Calculated properties

[DD-r²SCAN] monoclinic HfO2, Hf-site Zr complexed with O-site S, ground-state configuration in each charge state (remark: its two charges lie on unlike sites or axes; not checked against measurements): transition level ε(0/-) measured from the VBM = 5.83 eV, shift per unit pressure of the (0/-1) defect level measured from the valence band edge, ET − EV = 24 meV/GPa, pressure coefficient of the energy separation from the (0/-1) level up to the CBM = -16 meV/GPa
[r²SCAN on HSE06 geometries] α-quartz SiO2 (P3221, No. 154), F interstitial defect complexed with Si-site Zr, charge 0, spin 1/2, about C1 symmetry, nucleus: Si with 4 O at 1.60 to 1.62 Å, 4.58 Å from the atom with the most spin (remark: the isotropic part lacks core polarization): isotropic ²⁹Si hyperfine parameter A_iso = 1.03 MHz, axial spin-dipolar term b of the ²⁹Si A-tensor (A∥ = a_iso + 2b) = -0.26 MHz